DFT results

Crystal & Symmetry & Method & Remark & Result \\
\hline
rhombohedral Ga$_{3}$O$_{3}$(PO$_{4}$) & R3m, rhombohedral & HSE06 & or more & minimum vertical separation between the two lowest conduction bands near the CBM (HSE06) 3 eV \\
spinel ZnGa2O4 & Fd-3m & HSE06 & or more & minimum vertical separation between the two lowest conduction bands near the CBM (HSE06) 3 eV \\
zinc-blende gallium nitride & F$\bar{4}$3m, cubic & HSE06 & or more & minimum vertical separation between the two lowest conduction bands near the CBM (HSE06) 3 eV; smallest HSE06 direct gap between the first and second conduction bands near the band edge (up to 5 eV) 5.00 eV \\